Simulation summary

## Cd5Hg7S12 (Pm, monoclinic)
MS0 results
remark: doubtful: it includes the strain energy of another functional's geometry
formation energy referenced to the R3m phases of CdS and HgS: 2.523 meV/atom